{"formula": "As2Ge2HfZr", "sg": "P4mm, #99", "case": "neutral Hf vacancy, 24-atom supercell", "xc": "r2SCAN", "DOS near EF (about ±0.4 eV) [states/eV per atom]": 0.450}
{"formula": "Al4CuRh3", "sg": "Pmmm, #47", "xc": "HSE06", "DOS near EF (about ±0.4 eV) [states/eV per atom]": 0.288}